According to RPBE at r²SCAN's lattice, a silicon substitutional on aluminum adjacent to a boron substitutional on aluminum in wurtzite AlN (P6_3mc, No. 186) (charge 0, C1 symmetry, local vibrational mode: the 2nd highest of 3, mostly of atoms other than the defect's B and Si, in a phonon gap) (remark: its lab check passed, but had no case like this) has a harm. freq. of 600 cm^-1.

According to r²SCAN, an In atom (bonded to 5 O and 1 H; to 6 O without the defect; 1.84 Å from the defect) at an O vacancy with one H 2.7 Å away (charge -1; as H on metal; the missing O was bonded to 1 In and 3 Zn; the metals nearest to the vacant site are Zn at 1.6 Å, Zn at 1.8 Å, In at 2.0 Å, Zn at 2.2 Å and Zn at 3.1 Å) in amorphous In-Ga-Zn-O (In:Ga:Zn = 5:1:6) (remark: such values missed their lab check, which had only other elements; a learned potential made the glass; it may ionize in a larger cell; metals trap two of the electrons, and in HSE06 such forms are almost never as stable as charge +1) has a C_Q(¹¹⁵In) of 115 MHz and an electric-field-gradient (EFG) asymmetry η of 0.63.

At the r²SCAN with semicore states level, an O atom (bonded to 2 In and 2 Zn at 1.95 to 2.24 Å) in amorphous In-Ga-Zn oxide (In:Ga:Zn = 2:1:3) (defect-free, quenched sample 3) (remark: such values missed their lab check; a learned potential made the glass) shows a nuclear quadrupole coupling constant C_Q of ¹⁷O of 2.20 MHz.

At the r²SCAN level, a Ga atom (neighbours O at 1.82, 1.89 and 1.89 Å; H at 1.58 Å; nearest metal In at 2.87 Å; 1.58 Å from the defect) at an O vacancy holding one H (charge 0; as H on metal; the missing O was bonded to 1 In and 2 Ga; nearest metals Ga at 1.8 Å, Ga at 1.9 Å, In at 2.5 Å, In at 3.3 Å and Ga at 3.4 Å) in amorphous indium gallium oxide with an atomic In:Ga ratio of 1:2 (remark: not checked against measurements; a learned potential made the glass; this method's Ga and In couplings were 30 to 70% too small in two measured radicals; the isotropic part lacks core polarization; this form is never the stable one in HSE06) shows an isotropic ⁶⁹Ga hyperfine interaction A_iso of 657 MHz, a ⁶⁹Ga principal HFCC (smallest in magnitude) of 633 MHz, a ⁶⁹Ga hyperfine coupling Ayy (intermediate-magnitude principal value) of 634 MHz and a largest-magnitude ⁶⁹Ga A-tensor principal component of 703 MHz.

At the detailed balance with unit sticking on rev-vdW-DF2 level, Al(C2H5)2(acac) adsorbed on Al/Cu-terminated θ-CuAl2(101) (acac: acetylacetonate) (remark: this method missed its lab check on binding energies) shows a common logarithm of the desorption rate coefficient k_des in s⁻¹ at 200 °C of 7.5, a common logarithm of the desorption rate coefficient k_des in s⁻¹ at 300 °C of 9.7 and a common logarithm of the desorption rate coefficient k_des in s⁻¹ at 400 °C of 11.3.

According to binary-encounter-Bethe (BEB) theory on G0W0 levels//ωB97X-D3(BJ), gaseous TeEtF (name: ethylfluorotellurium) (remark: not checked against measurements) has an E(σ_max) for electron-impact ionization of 71 eV.

According to r²SCAN on r²SCAN+rVV10 geometries, a Ru atom (in O3Ru; bonded to 3 O, and to Ge of the surface) of reacted RuO4 (split into O2Ru (on Ge and Si), O (on Ge and Si) and O (on Si)) on Cl-terminated Si0.5Ge0.5(100)-(2×1) (one Cl per dimer atom) (coverage 0.82 × 10¹⁴ cm⁻²) (remark: one random arrangement of the alloy; other products may be lower) has a ground-state Bader charge of Ru of 1.08 e.

According to r²SCAN molecular dynamics, a primary Mo recoil in MoS2 (2H polytype, 6 S bonds, 150-atom cell, 0 K, lattice relaxed with r2SCAN+rVV10, recoil direction [-1 0.52 0.48 0.11], 36° from a bond, straight path passing 0.9 Å from the Mo atom 3.0 Å ahead, single trajectory, initial kinetic energy 32.6 eV) has a displacement of the primary knock-on atom from its lattice site at 6.96 fs of 0.55 Å, a displacement of the primary knock-on atom from its lattice site at 9.97 fs of 0.77 Å, a displacement of the primary knock-on atom from its lattice site at 14.95 fs of 1.10 Å, a displacement of the primary knock-on atom from its lattice site at 20.73 fs of 1.43 Å, a displacement of the primary knock-on atom from its lattice site at 31.53 fs of 1.87 Å and a displacement of the primary knock-on atom from its lattice site at 46.99 fs of 2.20 Å.

According to RPBE//rev-vdW-DF2, the surface reaction AlI3(ads) → AlI2(ads) + I(ads) on Al/Rh-terminated RhAl(110) initially covered with 5.9 Cl adatoms per nm² (1.01 nm² of surface per periodic cell) (remark: an adsorbate has partly split; a ligand has nearly left the adsorbed molecule; the saddle has no imaginary mode on a rigid slab) has a forward activation barrier from the adsorbed reactant of 0.38 eV.

According to PBEsol on r²SCAN geometries, molybdenum diffusing by the vacancy mechanism in OsAl (Pm-3m, No. 221) (begun from Mo on an Os site and an Os vacancy, lowest pair configuration with Mo relocated to an Al site) (remark: not checked against measurements; an upper bound; activation energies built on it missed their lab check) has an activation energy for migration in three dimensions of 3.21 eV and a highest saddle-point energy for solute jumps, relative to the most stable solute–vacancy pair of 2.00 eV.

According to r²SCAN ΔSCF on r²SCAN+rVV10 geometries, a surface Cu atom (bonded to 8 Cu, and to In of the adsorbate; level with the adsorbate-free surface's top heavy atom; one of 2 alike) beside reacted InMe3 (split into CH3In (on Cu) and 2 × CH3 (on Cu)) on clean Cu(100) (coverage 0.99 × 10¹⁴ cm⁻²) (remark: its lab check passed, but had no case like this; other products may be lower) has a Cu 2p3/2 core-level binding energy (CLBE, Fermi-level reference, aligned to one measured peak) of 932.80 eV, a XPS chemical shift of Cu 2p3/2 from the substrate component of 0.00 eV, a Cu 2p3/2 XPS shift due to initial-state effects, measured from the substrate's own peak of -0.14 eV and a Cu 2p3/2 XPS shift due to final-state effects, measured from the substrate's own peak of 0.14 eV.

According to HSE, a zirconium substitutional on silicon adjacent to a sulfur substitutional on oxygen in α-quartz SiO2 (P3_221, No. 154) (net magnetization 1 μB (q = -1), 0 μB (q = -2)) (remark: it has rearranged away from the named sites) has a transition level ε(1-/2-) measured from the VBM of 7.09 eV and a transition level ε(1-/2-) measured down from the CBM of 0.74 eV.